Compound & Space group & Case & Method & Remark & Result \\
\hline
the reaction Co(iPr-amd)2(g) + Si2H6(g) → CoSi2(s) + 4 CH3CCH(g) + 2 CH3CN(g) + 9 H2(g) + N2(g) & - & iPr-amd: N,N'-diisopropylacetamidinate & ωB97M(2) with measured sublimation enthalpies and rev-vdW-DF2's formation energy of the solid & the same calculation in ωB97M-V missed its lab check & enthalpy change of the reaction at 298 K 9.02 eV \\
short-circuited Ta(111)/wurtzite Al$_{0.86}$Sc$_{0.14}$N(0001)/Ta(111) capacitor & - & 8 cation planes thick, ordered alloy with zigzag chains of the rarer cation, bcc Ta strained to fit the film, abrupt single-domain model & RPBE on r2SCAN+rVV10 geometries & not checked against measurements; an electrode reconstructed & electric field in the film perpendicular to the interfaces (positive in the polarisation direction) -0.4 MV/cm \\
amorphous oxide of Ga and Zn in the atomic ratio 5:1 & - & Ga atom (bonded to 4 O; 3.78 Å from the defect) at interstitial H (charge -1; as H on metal; nearest metals Ga at 1.6 Å, Ga at 2.3 Å, Ga at 2.8 Å, Ga at 2.9 Å and Zn at 3.0 Å) & HSE06 on r2SCAN geometries & such values missed their lab check; a learned potential made the glass; usually not the lowest form at this charge & gallium-71 quadrupolar coupling C_Q -18.1 MHz \\
Ti(CH3)Cl2 adsorbed on N/Ti-terminated TiN(100) & - & - & optB88-vdW//rev-vdW-DF2 & the same calculation in rev-vdW-DF2 missed its lab check & formation energy taking Ti(s), CH$_4$(g), HCl(g) and H$_2$(g) as the reference states -4.08 eV \\
hydroxylated β-Ga2O3(010), with 5.8 terminal OH and 5.8 bridging OH per nm² & - & reaction O-In(acac)2* + H2O → O-In(OH)(acac)* + Hacac (co-reactant's ligand exchange; following O-H* + In(acac)3 → O-In(acac)2* + Hacac; the grafted In is bonded to one O and two OH of the surface), 1.37 nm² cell & transition-state theory on RPBE//r2SCAN+rVV10 & r2SCAN+rVV10 missed its lab check on barriers; a higher saddle may lie on the way; a lower path may exist; the barrier may be largely the molecule's release from another site; the reference surface relaxed to a lower form; this method's largest rise lies between other states & log10(k/s⁻¹) from the adsorbed state at 300 °C -0.4; log10(k/s⁻¹) from the adsorbed state at 400 °C 1.6 \\
monoclinic ZrO$_2$ & - & Sc atom occupying a Zr lattice site (Sc$_\text{Zr}$), charge 0, spin 1/2, about C1 symmetry, nucleus: O with 2 Zr at 2.02 to 2.13 Å and 1 Sc at 2.06 Å, 2.79 Å from the atom with the most spin & r2SCAN on HSE06 geometries & a lower, rearranged state exists & ¹⁷O C$_Q$ 0.78 MHz; Voronoi atomic spin population ρ 0.044 electrons \\
dissociation of VCl$_3$(NiPr$_2$) into VCl$_2$(NiPr$_2$) and Cl in the gas phase & - & - & r2SCAN-D4//ωB97X-D3(BJ) & not checked against measurements & BDE(0 K) 3.69 eV \\
Pca2₁ Hf$_{0.5}$Zr$_{0.5}$O$_2$ with Ba on 3.12% and W on 3.12% of the cation sites & - & stress-free, one quasi-random Hf15Zr15BaWO64 cell & r²SCAN & not checked against measurements & ε$_∞$ (mean) 4.91 \\
orthorhombic Pmc2₁ MgZnO$_2$ with F at 1.3×10²¹ cm⁻³ on 3.12% of O sites & - & ordered alloy, periodic array of neutral dopants, site beside 2 Mg and 2 Zn, at the undoped r2SCAN lattice, site symmetry m, no spin-orbit coupling & HSE06 on r2SCAN geometries & this method missed its lab check; another form is close in energy, and other methods may prefer it & E$_F$ relative to the VB edge 4.742 eV; upward shift of the absorption onset energy 0.913 eV; optical effective mass of electrons m*$_{opt}$ 0.484 m_0; intraband plasma frequency 1.94 eV \\
the reaction Al(C2H5)(Cp)* → Al(C2H5)* + (Cp)* on Al/Ru-terminated RuAl(110) & - & - & harmonic transition-state theory on rev-vdW-DF2 & this method missed its lab check on barriers; an adsorbate's ring lies on the surface, and has nearly left its metal & log10 of the forward rate constant in s⁻¹ at 200 °C 11.8; log10 of the forward rate constant in s⁻¹ at 300 °C 12.0; log10 of the forward rate constant in s⁻¹ at 400 °C 12.2 \\
GaP & F-43m, #216 & substitutional In on the Ga site at a perfect screw dislocation, Burgers vector 1/2⟨110⟩, line along ⟨110⟩, core structure: glide set, reconstructed with a double period, one defect per 15.4 Å of line & HSE06 on r2SCAN geometries & the same calculation in r2SCAN missed its lab check in Si & binding energy to the dislocation (positive = attractive) at a Fermi level 0.4 eV above the VBM 0.39 eV; binding energy to the dislocation (positive = attractive) at a Fermi level 1.74 eV above the VBM 0.39 eV \\
H$_2$O$_2$-driven Ga–P bond oxidation involving H$_3$O⁺ in aqueous medium for a cluster mimicking GaP (Ga(OH)$_2$(H$_2$O)-PH$_2$) & - & 3 further explicit waters, etchant at 1 mol/L, its parts already together, multistep oxidation & r2SCAN-D4/SMD//B3LYP-D4 & this method missed its lab check; the change with temperature is unreliable; the metal has fewer neighbors than in many solids, so may react far more easily than its film; the metal may hold too few waters; ωB97M-V's barriers on metals are below measured ones & log10 k (Eyring, per bond, k in s⁻¹, 80 °C, 1 M preassociated etchant) 6.2 \\
hafnon (HfSiO$_4$) & - & B atom occupying a Si lattice site neighboring a B atom occupying a Si lattice site (B$_\text{Si}$–B$_\text{Si}$), charge -1, spin 1/2, about C1 symmetry, nucleus: B with 4 O at 1.50 to 1.51 Å, part of the defect, 3.53 Å from the atom with the most spin & r2SCAN on HSE06 geometries & this charge is never the stable one & C$_Q$(¹¹B) -0.20 MHz; Voronoi atomic spin population ρ -0.001 electrons \\
hydroxylated monoclinic HfO$_2$(-111) surface (2.3 terminal OH/nm², 2.3 bridging OH/nm²) & - & N atom (in C8H20HfN2; bonded to 2 C and Hf, and to Hf of the surface) of the adsorbed product of the step O-H* + O-Hf(NEt2)3* → (O)2Hf(NEt2)2* + HNEt2 (earlier: Hf(NEt2)4 binds at O-H and loses NEt2 as HNEt2), coverage 0.76 per nm² & r2SCAN ΔSCF on r2SCAN+rVV10 geometries & not checked against measurements; the product may have lower forms & ΔBE(N 1s) relative to N bonded to 2 C and Hf in Hf(NEt2)4(g) 0.13 eV \\
amorphous oxide of In and Zn in the atomic ratio 5:1 & - & In atom (neighbours O at 2.02, 2.12, 2.15, 2.17 and 2.20 Å; nearest metal In at 3.17 Å; 2.36 Å from the defect) at an O vacancy (charge +2; the missing O was bonded to 4 In; nearest metals In at 2.2 Å, In at 2.2 Å, In at 2.4 Å, In at 2.4 Å and In at 3.0 Å) & r2SCAN ΔSCF & not checked against measurements; a learned potential made the glass; without the cell's charged background, about 0.2 eV higher per unit of positive charge & In 3d chemical shift in binding energy, referenced to the average of all In sites in the defect-free film -0.09 eV \\
TiSi & Pnma, #62 & In diffusion by exchange with a vacancy, on Si's site, paired with a vacancy of Si, axes b < c < a & PBEsol on r2SCAN geometries & not checked against measurements; activation energies built on it missed their lab check & activation energy for migration in the [100] direction 3.25 eV; upper bound on the migration barrier for three-dimensional diffusion 3.54 eV; maximum saddle-point energy of the dopant-moving jumps, with the lowest dopant–vacancy pair as zero 2.69 eV \\
PtAl$_2$ & Fm-3m, #225 & Ge atom occupying a Pt lattice site (Ge$_\text{Pt}$), rich limits set by the pure elements or spontaneous vacancies, ignoring other compounds & PBEsol on r2SCAN geometries & not checked against measurements & Ge impurity formation energy in the Pt-rich limit, referenced to bulk Ge 1.85 eV; Ge impurity formation energy in the Al-rich limit, referenced to bulk Ge -0.75 eV \\
Cl diffusion along the Σ7(321)[-111] STGB in fcc Ir & - & - & PBEsol & the same calculation in r2SCAN missed its lab check & ΔE$_{seg}$ (reference: most stable solute site in bulk Ir, negative = segregation favored) -2.20 eV \\
SrZrO$_3$ perovskite (1 Sr_Zr + 1 O vacancy per 8 f.u.) & - & lowest arrangement found, stress-free, space group P1 & r2SCAN+rVV10 & not checked against measurements & Zr effective coordination number 5.7; largest zirconium shift from the ideal position 0.23 Å; largest oxygen shift from the ideal position 0.74 Å \\
rearranged clean β-Si$_3$N$_4$(0001) following N → 3 Br substitution at 2.7 sites/nm² & - & reaction N(surface) + 3 HBr(g) → 3 Br(surface) + NH3(g), 1.50 nm² cell & rev-vdW-DF2//r2SCAN+rVV10 & not checked against measurements; a rebuilt layer, which a real surface needn't reach; its edge-sharing tetrahedra may be unusually reactive & mean reaction energy between zero coverage and this coverage -4.56 eV; ΔE$_r$ averaged over the coverage interval starting at 2.0 nm⁻² and ending at this coverage 2.32 eV \\
the gas-phase protolysis InF3 + CH3C(O)OH → In(CH3C(O)O)F2 + HF & - & - & transition-state theory with Eckart tunneling on PW6B95-D3(BJ)//ωB97X-D3(BJ) & the same calculation in ωB97M-V missed its lab check on rates; in ωB97M-V at 300 °C it's limited by collisions, so only an upper bound; overstated, as the saddle lies below the reactants & log10 of the high-pressure-limit rate constant (cm³ molecule⁻¹ s⁻¹) at 100 °C -9.5; log10 of the high-pressure-limit rate constant (cm³ molecule⁻¹ s⁻¹) at 200 °C -9.4; log10 of the high-pressure-limit rate constant (cm³ molecule⁻¹ s⁻¹) at 300 °C -9.4; log10 of the high-pressure-limit rate constant (cm³ molecule⁻¹ s⁻¹) at 400 °C -9.4 \\
AlN(0001) with 3/4 ML of F (1 ML = one per top-layer Al atom) & - & C atom (bonded to 3 H and N; C-N 1.49 Å; one of 2 alike) of intact adsorbed Hf(NMe2)4, coverage 1.00 per nm² & HSE06 ΔSCF on r2SCAN+rVV10 geometries & not checked against measurements; the slab has an unscreened polarization field; partly dissociated, with a bond stretched by over 18%; a bond of the surface opens & C 1s binding-energy shift relative to gas-phase Hf(NMe2)4 (C bonded to 3 H and N), averaged over 8 atoms of this kind 0.55 eV \\
bare (001) surface of C54-TiSi$_2$ & - & surface Si atom (bonded to Si and 4 Ti, and to Mo of the adsorbate; 0.1 Å below the adsorbate-free surface's top heavy atom; one of 2 alike) beside intact adsorbed MoCl5, coverage 0.64 per nm² & r2SCAN+rVV10 & the thin slab distorts; the surface is metastable, as it has a lower form; at best metastable, as a reacted form is lower & length of the Si–Si bond 2.44 Å; min. Si-Ti bond distance 2.55 Å; longest Si–Ti bond length 2.82 Å; Si–Mo(ads) bond length 2.50 Å \\
TaAs & I4$_1$md, #109 & free-standing (001) nanofilm (thickness 0.59 nm), 4 atomic layers, unlike faces with the top one Ta-terminated, with 8.4 H atoms/nm² adsorbed in an ordered layer on the top face, 300 K, current along the more conductive in-plane <100> axis & PBEsol + non-self-consistent spin-orbit coupling on rescaled r2SCAN geometries & not checked against measurements; functionals differ widely on its moments; run without spin, though it may be magnetic & width-normalized ballistic conductance 4.76 G₀/nm; ballistic conductance per unit cross-sectional area 0.633 ×10¹⁵ S/m²; ballistic conductance per area normalized to the bulk value 19.2; conductivity normalised by its bulk value at the same constant τ 15.5 \\
In-Ga-Zn oxide (amorphous, 2:1:2 metal atomic ratio) & - & Ga atom (with a share of the trapped electrons; neighbours O at 1.91, 1.96 and 2.01 Å; nearest metal In at 2.78 Å; 1.56 Å from the defect) at an O vacancy with one H 2.2 Å away (charge -1; as H on metal; the missing O was bonded to 3 In and 1 Ga; the metals nearest to the vacant site are Ga at 1.6 Å, In at 2.2 Å, In at 2.5 Å, In at 2.5 Å and Ga at 3.4 Å) & r2SCAN ΔSCF & not checked against measurements; a learned potential made the glass; it may ionize in a larger cell; metals trap two of the electrons, and in HSE06 such forms are almost never as stable as charge +1; without the cell's charged background, about 0.2 eV higher per unit of positive charge & Ga 2p chemical shift in binding energy, referenced to the average of all Ga sites in the defect-free film -0.45 eV \\
O vacancy near the SiO$_2$/Si$_{0.75}$Ge$_{0.25}$(001) interface, with Si$_{0.75}$Ge$_{0.25}$ strained to Si & - & 0.9 Å into the Si0.75Ge0.25 from interface 1, total charge 0, reaction: Si-Si + H2O → Si-OH + H-Si & RPBE & one path at one site in one model; the bonds that change differ from those named; the reactants have a lower arrangement; not checked against measurements & forward barrier height 0.48 eV; reaction energy ΔE$_r$ (E$_{FS}$ − E$_{IS}$) -0.81 eV \\
initially clean ZrN(100) after adsorption of 19.1 H atoms per nm² & - & removal of one surface atom as NH3(g), 0.84 nm² cell & r2SCAN+rVV10 & not checked against measurements; a rebuilt layer, which a real surface needn't reach; an upper bound & energy cost of removal at the easiest site found, with any ligands abstracted from the surface 1.55 eV \\
amorphous SiO$_2$ with fluorine, reconstructed & - & recoil ejection of SiF from the surface, kick along the outward normal to the group SiF as a whole, which has 3 Si-O bonds to the surface and whose Si lies 1.22 Å below the highest atom, 1.45 nm² cell at 0 K, one trajectory after a recoil of 23.14 eV, the departing fragment being the kicked atoms with any ligands that hung on them, less any that have broken away & r2SCAN molecular dynamics & a learned potential made the glass & Δz of the departing fragment at 5.57 fs 0.53 Å; Δz of the departing fragment at 11.29 fs 1.02 Å; Δz of the departing fragment at 18.46 fs 1.53 Å; Δz of the departing fragment at 26.48 fs 2.01 Å; Δz of the departing fragment at 37.3 fs 2.53 Å; Δz of the departing fragment at 50.9 fs 3.02 Å \\
rock-salt ZnO with 4.17% Si substitution and 4.17% compensating cation vacancies (both per cation site) & - & stress-free, one quasi-random Zn44Si2O48 cell & PBEsol & the same calculation in r2SCAN+rVV10 missed its lab check & energy above the wurtzite phase 170.6 meV per formula unit \\
4H-SiC & - & F atom occupying a C lattice site neighboring Si on the C site (F$_\text{C}$–Si$_\text{C}$), 4H polytype, charge +3, on the C site with 4 Si at 1.89 Å, atom: F with 2 Si at 1.81 to 1.99 Å, part of the defect & r2SCAN ΔSCF & such values missed their lab check, which had only other elements & F 1s core-level binding energy shift relative to substitutional F on the C site in charge state +1 1.09 eV; F 1s initial-state CLS vs. F_C (q = +1) 1.41 eV; final-state contribution to the F 1s core-level shift relative to F on the C site in charge state +1 -0.32 eV \\
AlH3(N(CH3)3) adsorbed on Al/Ni-terminated NiAl(110) precovered with 3.0 Me-amd per nm² & - & 1.64 nm² cell, Me-amd: N,N'-dimethylacetamidinate & RPBE//rev-vdW-DF2 & the same calculation in rev-vdW-DF2 missed its lab check on clean surfaces & E$_{ads}$ (negative if bound) 0.14 eV \\
H⁺ release from aqueous [Ce(C$_4$H$_4$O$_6$)(H$_2$O)$_6$]⁺ to form dissolved [Ce(C$_4$H$_4$O$_6$)(OH)(H$_2$O)$_5$] & - & ligand, in any protonation state: L-tartrate & PBE0-D3(BJ)/SMD//B3LYP-D4 with no outer waters and a literature proton hydration energy & the same calculation in ωB97M-V/SMD missed its lab check; the method's mean absolute error on like measurements is 4.1 log units & negative base-10 logarithm of the acid dissociation constant at 25 °C 10.7 \\